Computed values

With r2SCAN+rVV10, we obtain for the band of the antisymmetric N-H stretch of weakly hydrogen-bonded NH2 bonded to Si (8 modes per cell) on (101)-oriented alpha-cristobalite SiO₂ with 4.9 surface NH₂ sites per nm² (1.6 nm² cell) (remark: not checked against measurements; one of several forms of this termination) an I_IR per cell (E ⊥ surface) of 40 km/mol.

Calculations on the O_N substitutional defect in the TiN(001)/m-ZrO₂(010)/TiN(001) heterostructure (in the electrode's outer plane at interface 1, at a site bonded to 5 Ti, 9.2×10¹³ per cm²) with r2SCAN (remark: one site in one model; not checked against measurements) yield a formation energy at the metal gate Fermi level, chemical potentials from O₂ and N₂ molecules of -2.23 eV.

With r2SCAN, we obtain for an ordered alloy with O on 1 of 16 Si sites in Si (Fd-3m) (neutral Si15O cell of symmetry Imm2, in shear on (111) along [11-2], other stresses relaxed) (remark: the cell distorts with no load, and only one orientation of that was followed) a strain energy at 21% shear strain of 105.6 meV per atom, a strain energy at 24.5% shear strain of 137.4 meV per atom, a strain energy at 28% shear strain of 170.6 meV per atom, a strain energy at 31.5% shear strain of 204.6 meV per atom and a strain energy at 35% shear strain of 238.4 meV per atom.

Calculations on Hg_Zr in monoclinic ZrO₂ (P2₁/c) (net spin 1 μB at charge +1 and 0 μB at charge 0, in a metastable form at charge +1) with HSE06 (remark: the host also self-traps holes; such energies were too low in their lab check) yield a vertical photoluminescence energy for hole capture at charge 0 of 0.09 eV and an optical ionization energy (vertical) for hole detrapping from charge +1 of 1.93 eV.

With HSE06 on r2SCAN geometries, we obtain for a Ga atom (bonded to 4 O; 2.37 Å from the defect) at interstitial H (charge -1; as H on metal; nearest metals Zn at 1.7 Å, In at 1.9 Å, Ga at 2.4 Å, Zn at 3.2 Å and In at 3.3 Å) in amorphous 3:1:2 indium-gallium-zinc oxide (remark: such values missed their lab check; a learned potential made the glass; usually not the lowest form at this charge) a NQCC C_Q for Ga-71 of -17.9 MHz.

Calculations on the recoil ejection of N from the surface of bare AlN(101̄0) surface (kick 50° from the outward normal at a random open azimuth to the N atom, which has 3 N-Al bonds to the surface and is outermost, 0.93 nm² cell at 0 K, one trajectory after a recoil of 10.58 eV) with r2SCAN molecular dynamics yield a height gained by the nitrogen atom after 7.17 fs of 0.55 Å, a height gained by the nitrogen atom after 14.41 fs of 1.04 Å, a height gained by the nitrogen atom after 24.37 fs of 1.57 Å, a height gained by the nitrogen atom after 34.81 fs of 2.03 Å, a height gained by the nitrogen atom after 49.42 fs of 2.55 Å and a height gained by the nitrogen atom after 66.58 fs of 3.04 Å.

Calculations on gaseous SiF3(SH) (name: trifluoro(sulfanyl)silane) with ωB97M-V//ωB97X-D3(BJ) yield a sulfur 3p content of the orbital containing the added electron in the fragmented negative ion of 55 %, a hydrogen 1s content of the orbital containing the added electron in the fragmented negative ion of 37 %, a fraction of the fragmented anion's excess-electron orbital lying outside the occupied free-atom shells of 5 % and a √⟨r²⟩ for the orbital holding the added electron in the fragmented anion of 1.9 Å.

Calculations on Na_Ga in zinc-blende GaAs (F4̄3m) (charge -2, atom: As with 3 Ga at 2.39 Å and 1 Na at 2.60 Å, 2.6 Å from the defect) with r2SCAN ΔSCF (remark: such values missed their lab check; one k-point can split like atoms by about 0.3 eV) yield an As 3d core-electron binding energy shift (ΔCEBE) relative to the pristine lattice of -1.22 eV, an initial-state component of the arsenic 3d XPS chemical shift, referenced to the defect-free host of -1.30 eV and a final-state contribution to the As 3d core-level shift relative to the perfect crystal of 0.08 eV.

With ωB97M(2) with measured sublimation enthalpies and rev-vdW-DF2's formation energy of the solid, we obtain for the reaction Al(CH3CH(CH2)CH3)3(g) + Ir(acac)(CO)2(g) → IrAl(s) + CH3C(O)CHCCH2(g) + 2 CH3C(CH2)CH3(g) + CH3CCH(g) + 3 CO(g) + 4 H2(g) (acac: acetylacetonate) (remark: the same calculation in ωB97M-V missed its lab check) a ΔH(298 K) of reaction of 6.76 eV.

With r2SCAN, we obtain for an extra Ga atom in amorphous SiO2 of ordinary density, built by bond switching (charge +1, mean over cells) (remark: the glass is a bond-switching model) a Bader charge of Ga at the transition state of migration of 0.88 e, a M_tot (migration transition state) of 0 Bohr magnetons, a nearest-neighbor distance of Ga at the transition state of migration of 2.40 Å and a deformation energy of the glass at the diffusion transition state of 0.41 eV.

Calculations on Zn_Al in sapphire (Al₂O₃) (in its lowest form at each charge) with HSE06 (remark: the supercell may bias an open shell's anisotropy; not checked against measurements) yield an ε(0/-1) − E_VBM at ΔV/V = -1.5% (hydrostatic) of 1.063 eV, a (0/-1) charge transition level above the VBM at -2% biaxial strain in the (001) plane of 1.072 eV, a defect level E(0/-1) − E_v in the most stable orientation, uniaxially stressed along [100] to -1% strain of 1.054 eV and a defect level E(0/-1) − E_v in the most stable orientation, uniaxially stressed along [100] to +1% strain of 1.006 eV.

Calculations on dissociative electron attachment to gas-phase P(OH)₂ producing P(OH)⁻ and OH with B2GP-PLYP-D3(BJ)//ωB97X-D3(BJ) (remark: not checked against measurements) yield a thermodynamic threshold (T = 0 K) of 3.51 eV.